{"compound": "InP(110) surface carrying 10.9 adsorbed fluorine atoms per nm², with no adsorbates beforehand", "system": "removal of one surface atom as InF3(g), surface area of 1.47 nm² per cell", "method": "HSE06//r²SCAN+rVV10", "remark": "not checked against measurements; a rebuilt layer, which a real surface needn't reach; an upper bound", "energy of removal at the most favourable site found, using surface ligands where any are needed [eV]": 3.94}
{"compound": "dried amorphous SiO2 surface with strained, exposed Si and a free OH density of 1.4 nm⁻²", "system": "C atom (in C2H5; bonded to 2 H and C, and to Si of the surface) of reacted AlEt3 (split into C4H10Al (on O) and C2H5 (on Si)), coverage 0.69 × 10¹⁴ cm⁻²", "method": "PBEsol ΔSCF on r²SCAN+rVV10 geometries", "remark": "its lab check passed, but had no case like this; one small patch, and a learned potential made the glass; the surface is metastable, as it has a lower form; other products may be lower", "E_B(C 1s) (adsorbate-free surface E_vac = 0, calibrated to one experimental line) [eV]": 290.33}
{"compound": "Ni", "space_group": "Fm-3m, #225", "system": "one nitrogen atom captured by a single vacancy, ferromagnetic state", "method": "RPBE", "remark": "not checked against measurements", "log₁₀(N_vac/N_host) for a trapped N fraction of 0.5 at T = 100 °C": -6.1, "log₁₀(N_vac/N_host) for a trapped N fraction of 0.5 at T = 400 °C": -3.7, "log₁₀(N_vac/N_host) for a trapped N fraction of 0.5 at T = 800 °C": -2.6}
{"compound": "gas-phase reaction MoOCl4 + C6H5OH → MoO(OC6H5)Cl3 + HCl", "system": "second reactant: a molecular model of a phenolic hydroxyl; surface modeled: an oxidised carbon mask, or a resist", "method": "transition-state theory with Eckart tunneling on PBE0-D3(BJ)//ωB97X-D3(BJ)", "remark": "not checked against measurements", "log10 of the high-pressure-limit rate constant (cm³ molecule⁻¹ s⁻¹) at 100 °C": -16.6, "log10 of the high-pressure-limit rate constant (cm³ molecule⁻¹ s⁻¹) at 200 °C": -16.3, "log10 of the high-pressure-limit rate constant (cm³ molecule⁻¹ s⁻¹) at 300 °C": -16.2, "log10 of the high-pressure-limit rate constant (cm³ molecule⁻¹ s⁻¹) at 400 °C": -16.0}
{"compound": "SiCl3(ads) → SiCl2(ads) + Cl(ads) on the Rh(111) surface", "method": "harmonic transition-state theory on rev-vdW-DF2", "remark": "this method missed its lab check on barriers", "lg(k_fwd/s⁻¹) at 200 °C": 11.3, "lg(k_fwd/s⁻¹) at 300 °C": 11.5, "lg(k_fwd/s⁻¹) at 400 °C": 11.6, "log10 of the reverse rate constant in s⁻¹ at 300 °C, per site at unit coverages": 5.3}
{"compound": "amorphous In-Ga-Zn oxide (In:Ga:Zn = 2:1:3)", "system": "O atom (bonded to 1 In, 1 Ga and 1 Zn; 3.88 Å from the defect) at interstitial H (charge +1; as a hydroxyl; nearest metals Zn at 2.3 Å, Zn at 2.3 Å, Zn at 2.7 Å, Zn at 2.7 Å and Ga at 2.8 Å)", "method": "r²SCAN", "remark": "not checked against measurements; a learned potential made the glass; without the cell's charged background, about 0.2 eV higher per unit of positive charge; with the core hole its sign may differ", "initial-state contribution to the O 1s binding energy shift from the average over O atoms in the defect-free film [eV]": -0.53, "change in the atom's initial-state O 1s binding energy on introducing the defect [eV]": -0.30}
{"compound": "unsupported 2-cation-layer Hf0.5Zr0.5O2 (001) slab cleaved from the monoclinic P21/c phase", "system": "alternating Hf and Zr planes, bare surfaces", "method": "HSE06 on r²SCAN+rVV10 geometries", "remark": "not checked against measurements; it may have no barrier to the lower form; only metastable", "surface formation energy (mean of both faces) [J/m²]": 1.77, "E_rel (reference: bulk monoclinic P21/c) [meV per cation]": 1468.8, "absolute electrostatic potential energy difference between the vacuum regions on either side of the slab [eV]": 0.09}
{"compound": "CH3NH2(ads) → CH2NH2(ads) + H(ads) on the Cu(111) surface", "method": "harmonic transition-state theory on optB88-vdW//rev-vdW-DF2", "remark": "the same calculation in rev-vdW-DF2 missed its lab check on barriers", "lg(k_fwd/s⁻¹) at 200 °C": -1.4, "lg(k_fwd/s⁻¹) at 300 °C": 1.1, "lg(k_fwd/s⁻¹) at 400 °C": 2.9, "log10 of the reverse rate constant in s⁻¹ at 300 °C, per site at unit coverages": 9.0, "reactive sticking coefficient at 300 °C (log10)": -8.2}
{"compound": "underdense amorphous InGaZnO4 of density 4.75 g/cm³", "system": "O atom (bonded to 3 In and 1 Ga; 3.97 Å from the defect) at an O vacancy (charge 0; the missing O was bonded to 3 In and 1 Ga; nearest metals In at 2.0 Å, Ga at 2.0 Å, In at 2.2 Å, In at 2.5 Å and Zn at 3.5 Å)", "method": "r²SCAN", "remark": "not checked against measurements; a learned potential made the glass; with the core hole its sign may differ", "initial-state contribution to the O 1s binding energy shift from the average over O atoms in the defect-free film [eV]": -0.39, "change in the atom's initial-state O 1s binding energy on introducing the defect [eV]": -0.09}
{"compound": "wurtzite Al0.67Sc0.33N(0001) capacitor with short-circuited Al(111) electrodes", "system": "8 cation planes thick, ordered alloy with zigzag chains of the rarer cation, fcc Al strained to fit the film, abrupt single-domain model, with 1/3 F added for each outermost cation at its top interface, polarized toward the top interface, at the interface that the polarization points away from", "method": "r²SCAN+rVV10", "remark": "not checked against measurements; an electrode reconstructed", "areal density of contacts between nitrogen in the film and aluminum in the electrode [per nm²]": 10.9, "d_min(N_film–Al_electrode) [angstrom]": 1.93, "average contact length d_avg from nitrogen in the film to aluminum in the electrode [angstrom]": 1.95, "areal density of contacts between scandium in the film and aluminum in the electrode [per nm²]": 14.5, "d_min(Sc_film–Al_electrode) [angstrom]": 2.93, "average contact length d_avg from scandium in the film to aluminum in the electrode [angstrom]": 3.23}
{"compound": "wurtzite ZnO", "space_group": "P6_3mc, #186", "system": "oxygen divacancy, total magnetic moment 0 μB for q = +2 and 1 μB for q = +1", "method": "r²SCAN", "remark": "one charge is never the lowest (negative U); from an extrapolated curve; such barriers missed their lab check, and real ones can be far lower", "electron capture barrier E_b (classical, CCD, initial charge state q = +2) [eV]": 0.16, "Marcus-theory energy barrier to electron capture, initial charge +2 [eV]": 0.17, "Marcus barrier for hole capture in charge state +1 [eV]": 0.01}
{"compound": "CpH adsorbed on Ru(0001), with a quarter layer of O in hcp hollows (2×2)", "system": "coverage 0.99 per nm², intact", "method": "r²SCAN+rVV10", "remark": "a bond of the surface opens", "shortest C-Ru bond length between adsorbate and surface [angstrom]": 2.17, "shortest C-O bond length between adsorbate and surface [angstrom]": 1.44, "largest Δr(C–C) upon adsorption [angstrom]": 0.180, "largest change in C–H bond distance upon adsorption [angstrom]": 0.014}
{"compound": "regular Si-Si bond near the interface of SiO2 on relaxed Si0.25Ge0.75(001)", "system": "0.7 Å into the Si0.25Ge0.75 from interface 2, total charge 0, reaction: Si-Si + H2 → Si-H + H-Si", "method": "r²SCAN", "remark": "one path at one site in one model; a route with other bond changes is lower; not checked against measurements", "transition-state energy, E_TS, with the bare neutral site and H2 in the gas phase as the energy zero [eV]": 2.97}
{"compound": "SiH4 adsorbed on Si-terminated C54-TiSi2(111) precovered with 3.7 N(CH3)2 per nm²", "system": "1.36 nm² cell", "method": "rev-vdW-DF2", "remark": "an adsorbed state may be short-lived; it may split as it lands", "adsorbate net charge from Bader charge analysis [e]": 0.00, "adsorption-induced work function change [eV]": 0.05, "maximum harmonic vibrational wavenumber of the adsorbate [1/cm]": 2181}
{"compound": "EtCpH adsorbed on Si-terminated CoSi2(111)", "system": "EtCpH: 1-ethylcyclopentadiene", "method": "r²SCAN+rVV10//rev-vdW-DF2", "remark": "the same calculation in rev-vdW-DF2 missed its lab check on binding energies", "harmonic free energy of adsorption at 10 Pa and 200 °C [eV]": 0.03, "harmonic free energy of adsorption at 10 Pa and 300 °C [eV]": 0.34, "harmonic free energy of adsorption at 10 Pa and 400 °C [eV]": 0.65}
{"compound": "CO2 adsorbed on chlorinated monoclinic HfO2(-111), with 2.3 terminal Cl and 6.9 bridging Cl per nm²", "system": "coverage 0.76 per nm², intact", "method": "r²SCAN+rVV10", "Q_Bader(adsorbate), net [e]": -0.01, "adsorbate-induced shift of the vacuum level [eV]": -0.01}
{"compound": "wurtzite AlN", "space_group": "P63mc", "system": "interstitial N, in its lowest form at each charge", "method": "HSE", "remark": "not checked against measurements", "shift of the defect formation energy on -1.5% hydrostatic volume change, q = -1, Fermi level pinned at the valence band maximum [meV]": 202, "shift of the defect formation energy on +1.5% hydrostatic volume change, q = -1, Fermi level pinned at the valence band maximum [meV]": -198, "formation enthalpy change of the defect in charge state -1 with -2% equibiaxial strain in the (001) plane, Fermi energy at the valence-band edge [meV]": 604, "formation enthalpy change of the defect in charge state -1 with +2% equibiaxial strain in the (001) plane, Fermi energy at the valence-band edge [meV]": -677, "change in defect formation energy at -1% strain under uniaxial stress along [100] for charge state -1, most favorable orientation, Fermi level at the VBM [meV]": 47, "change in defect formation energy at +1% strain under uniaxial stress along [100] for charge state -1, most favorable orientation, Fermi level at the VBM [meV]": -156}
{"compound": "BN", "space_group": "F-43m", "system": "interstitial Si, neutral, 1e20 defects/cm³, 300 K, relaxation-time approximation", "method": "r²SCAN + T-matrix and Boltzmann transport", "remark": "this method missed its lab check", "phonon frequency at 50% cumulative lattice thermal conductivity [THz]": 8.5, "cutoff phonon mean free path for 50% accumulation of κ_lat [nm]": 92}
{"compound": "clean (110) surface of rutile-phase TiO2 following HF adsorption to a coverage of 2.6 molecules/nm²", "system": "reaction HF(g) → HF(surface, split or whole), surface area of 1.15 nm² per cell", "method": "rev-vdW-DF2//r²SCAN+rVV10", "remark": "not checked against measurements; a rebuilt layer, which a real surface needn't reach; sensitive to the slab's thickness", "mean differential reaction energy over the range from zero to this coverage [eV]": -1.43, "coverage-averaged reaction energy, 1.7 nm⁻² → this coverage [eV]": -1.33}
{"compound": "rutile TiO2", "system": "(100) film strained 25% of the way to the lattice of RuO2, space group Pnnm, the ideal rutile cell's axes, single domain at 0 K and fixed strain", "method": "r²SCAN+rVV10 with PBEsol's Born charges and ε∞", "remark": "this method missed its lab check; functionals disagree on whether it's polar; its symmetry isn't settled; undoped rutile TiO2 comes out much too soft", "ΔD/(ε_0 ΔE) normal to the film between E = ±1 MV/cm": 258, "induced polarization along the film normal at E = 1 MV/cm [μC/cm²]": 22.74, "stored energy density at an out-of-plane field of 1 MV/cm [J/cm³]": 9.53}
{"compound": "the aqueous oxidation of the Si-Si bond of SiH2(OH)-SiH2F (a cluster model of silicon) by peracetic acid", "system": "3 further explicit waters, etchant at 1 mol/L, multistep oxidation", "method": "r²SCAN-D4/SMD//B3LYP-D4", "remark": "this method missed its lab check", "ΔG‡ at 25 °C (maximum rise in G from the reactants or any prior minimum) [kJ/mol]": 21.8, "log10 of the Eyring rate constant per bond (s⁻¹) at 25 °C and 1 M etchant": 9.0}
{"compound": "a (111) superlattice of perovskite SrTiO3 and CaHfO3", "system": "1 and 1 cation planes in turn, stress-free, space group Pc, pseudocubic axes a ≤ b ≤ c, single domain at 0 K and fixed strain", "method": "GGA-PBEsol", "remark": "the same calculation in r2SCAN+rVV10 missed its lab check; the cell is polar, so this may be a frozen ferroelectric's response; omits the quantum motion that keeps real SrTiO3 non-polar", "⟨ε_s⟩": 52.8, "out-of-plane static dielectric constant": 51.8, "total (electronic + ionic) dielectric constant along a": 57.1, "b-axis static dielectric constant": 50.6, "ε_c(0)": 50.6}
{"compound": "layer-ordered wurtzite AlN with La on 25% of cation sites, all in every second (0001) cation layer", "system": "supercell of Al36La12N48, σ_ij = 0 for all components", "method": "LDA", "remark": "the same calculation in r2SCAN+rVV10 missed its lab check", "ordinary component of the high-frequency dielectric tensor, E ⊥ c": 6.45, "high-frequency relative permittivity ε_∞ along c": 5.91}
{"compound": "clean TiN(100) surface", "system": "tricarbonyl(trimethylenemethane)ruthenium adsorbed on a full inhibitor layer of bis(dimethylamino)dimethylsilane (bound by SiMe2(NMe2)2 → SiC4H12N* + C2H6N*; 1.1 per nm²), supercell area 1.78 nm², p_gas = 10 Pa", "method": "transition-state theory on optB88-vdW//r²SCAN+rVV10", "remark": "not checked against measurements; its electronic state is in doubt; with estimated vibrations", "log10 of the equilibrium fractional coverage by the intact molecule at 250 °C, ignoring reactions": -5.3}
{"compound": "non-polar orthorhombic (Pbcn) HfO2 with Si on 6.25% of the cation sites", "system": "stress-free, one quasi-random Hf30Si2O64 cell", "method": "r²SCAN+rVV10", "remark": "not checked against measurements", "energy above the polar orthorhombic phase (Pca2_1) [meV per formula unit]": 24.0}
{"compound": "sinoite (Si2N2O)", "system": "nitrogen vacancy, total magnetic moment 0 μB for q = -1 and 1 μB for q = -2", "method": "HSE", "remark": "such barriers missed their lab check, and real ones can be far lower", "electron capture barrier E_b (classical, CCD, initial charge state q = -1) [eV]": 0.06, "Marcus-theory energy barrier to electron capture, initial charge -1 [eV]": 0.06}
{"compound": "Y-substituted polar orthorhombic Hf0.5Zr0.5O2 with Y on 12.5% of cation sites and 3.12% of the O sites vacant to compensate it", "system": "(111) layer biaxially strained by 0%, one Hf14Zr14Y4O62 quasirandom cell, no configurational averaging", "method": "r²SCAN+rVV10", "effective coordination number (ECN) of Y": 6.8, "mean bond length at Y sites [angstrom]": 2.288, "effective coordination number (ECN) of Hf": 6.5, "mean bond length at Hf sites [angstrom]": 2.122, "effective coordination number (ECN) of Zr": 6.6, "mean bond length at Zr sites [angstrom]": 2.144}
{"compound": "the gas-phase dissociative ionization e⁻ + Ru(MeCp)(NH2) → Ru(NH2) + MeCp⁺ + 2 e⁻", "method": "PBE0-D3(BJ)//ωB97X-D3(BJ)", "remark": "not checked against measurements; a ground state's spin is unsure", "thermochemical threshold at 0 K [eV]": 12.23}
{"compound": "gas-phase reaction BiI3 + NH3 → BiI2(NH2) + HI", "method": "PBE0-D3(BJ)", "remark": "not checked against measurements", "enthalpy of reaction at 298 K [kJ/mol]": 124.4, "reaction entropy change at 298 K, 1 bar [J/(mol K)]": 19}
{"compound": "HfI4* on diamond(100)-2×1 with singly H-terminated dimer atoms", "system": "intact molecule, surface coverage 0.99 nm^-2", "method": "ωB97M-V//r²SCAN+rVV10", "remark": "not checked against measurements", "adsorption energy, negative when adsorption is favourable [eV]": -0.67}
{"compound": "gas-phase dissociative electron attachment e⁻ + Mn(EtCp)2 → Mn(EtCp) + EtCp⁻", "method": "PBE0-D3(BJ)//ωB97X-D3(BJ)", "remark": "not checked against measurements; a ground state's spin is unsure", "thermochemical threshold at 0 K [eV]": 0.94}
{"compound": "rutile GeO2", "space_group": "P4_2/mnm, #136", "system": "oxygen-site nitrogen, charge -1, atom: O with 3 Ge at 1.85 to 1.91 Å, 2.5 Å from the defect", "method": "r²SCAN ΔSCF", "remark": "such values missed their lab check", "O 1s core-electron binding energy shift (ΔCEBE) relative to the pristine lattice [eV]": -0.74, "initial-state contribution to the O 1s core-level shift relative to the perfect crystal [eV]": -0.71, "core-hole screening component of the oxygen 1s XPS chemical shift vs. the defect-free crystal [eV]": -0.03}